Ti4Mn3Co [P4/mmm]
functional: r2SCAN
partial DOS of Ti 3d states at E_F per eV and Ti atom: 0.44
partial DOS of Mn 3d states at E_F per eV and Mn atom: 0.81
partial DOS of Co 3d states at E_F per eV and Co atom: 0.17

NiPt3Ge4 [Pm]
functional: r2SCAN
calculated energy band gap: 0.0 eV

KLi4NbO5 [P-1]
functional: r2SCAN
EFG V_zz (K): -2.26 ×10²¹ V/m²
EFG asymmetry (K): 0.98
K quadrupolar coupling constant C_Q (absolute value): 3.30 MHz
maximum potassium nuclear quadrupole resonance (NQR) frequency: 1.90 MHz
EFG V_zz (Nb): 13.4 ×10²¹ V/m²
EFG asymmetry (Nb): 0.29

BaAg4Al4 [P42/nmc]
functional: r2SCAN
ħω_p: 4.17 eV
Fermi velocity v_F (rms): 5.76 ×10⁵ m/s
ρ_0λ product: 17.8 ×10⁻¹⁶ Ω m²
minimum plasma frequency: 3.10 eV
maximum plasma frequency: 4.61 eV
ρλ product along the best axis: 14.7 ×10⁻¹⁶ Ω m²